Calculated properties

At the r2SCAN+rVV10 level, the reaction B(CH3)3(g) → B(CH3)2* + CH3* (dissociative adsorption; the two halves go to the two atoms of one dimer) at whichever two nearby dimer atoms give the lowest path (bare Si and bare Si) on clean Si(001)-2×1 (2.36 nm² cell) (remark: its k-points omit Γ, so the gap may be too wide) shows a highest occupied level of the slab (before the step, relative to vacuum) of -5.35 eV and a lowest unoccupied level of the slab (before the step, relative to vacuum) of -4.77 eV.